r2SCAN+D4 gives the vanadium oxide V13O31 [P-6] a heat of formation of -2.49 eV/atom.

r2SCAN gives intermetallic Mg10Ni3Pt27 [I4/m] a heat of formation of -0.57 eV/atom.

r2SCAN gives intermetallic MgZr [P4/nmm] a heat of formation of -0.02 eV/atom.

r2SCANh gives LaAsS [Pnma] a heat of formation of -1.96 eV/atom.